DFT results

r2SCAN+rVV10 gives amorphous Ga0.14Ge0.27Si0.13Te0.46 (remark: a learned potential made the glass; its conductivities tend to be high) a glass-limit thermal conductivity at 300 K from Cahill's formula of 0.35 W/m·K, a glass-limit thermal conductivity from Cahill's formula for T ≫ ΘD of 0.36 W/m·K, a longitudinal sound velocity of 2.89 km s⁻¹ and a transverse elastic wave velocity of 1.66 km s⁻¹.